DFT results

Y2ScRh3Ni3In3 (Imm2)
functional: vdW-DF3-opt1
density of states within about 0.4 eV of the Fermi level: 0.662 states/eV per atom

Pt2Ni2W (C2/m)
functional: LDA
density of states within about 0.4 eV of the Fermi level: 0.828 states/eV per atom
energy of mixing from WNi4 and WPt4 in the I4/m structure: -34.80 meV/atom

Ag2GeS3 (Imm2)
functional: PBEsol
remark: doubtful: it relaxed to a cell whose proportions differ from the given one's by over 8%
density of states within about 0.4 eV of the Fermi level: 0.131 states/eV per atom

MoNbS4 (Pm)
functional: r²SCAN
density of states within about 0.4 eV of the Fermi level: 0.484 states/eV per atom

B2 CoAl (Pm-3m)
functional: r²SCAN
density of states within about 0.4 eV of the Fermi level: 0.456 states/eV per atom
shear modulus (Hill average): 139.9 GPa
Young's modulus (Hill average): 340.3 GPa
highest zone-centre vibration of the computed cell: 379.6 cm⁻¹
Poisson's ratio (Hill average): 0.216
longitudinal speed of sound in a polycrystal: 7.796 km/s
measured: Young's modulus = 294 GPa (B2)

NbScSe4 (P2/c)
functional: WC
density of states within about 0.4 eV of the Fermi level: 0.347 states/eV per atom

Al3Mn2Hf2 (P6/mmm)
functional: LDA
remark: not the ground state
density of states within about 0.4 eV of the Fermi level: 0.952 states/eV per atom
spin polarisation near the Fermi level: 8.42 %
largest spin moment on one atom: 1.820 μB

Pd9InSb2 (P-3m1), +2.25% shear strain between [0001] and [1-100]
functional: HSE06
density of states within about 0.4 eV of the Fermi level: 0.258 states/eV per atom
energy relative to the unstrained cell: 1.273 meV/atom
shear stress: 1.096 GPa

AlWTi2 (P4/mmm)
functional: rMS-RPBEl
density of states within about 0.4 eV of the Fermi level: 0.642 states/eV per atom

In4PTe3 (Pm-3m)
functional: TM
density of states within about 0.4 eV of the Fermi level: 0.320 states/eV per atom

Zr2TaC3 (P4/nmm)
functional: r²SCAN
density of states within about 0.4 eV of the Fermi level: 0.222 states/eV per atom

TaF4 (Fmmm)
functional: r2SCAN+rVV10
density of states within about 0.4 eV of the Fermi level: 0.460 states/eV per atom
highest zone-centre vibration of the computed cell: 640.8 cm⁻¹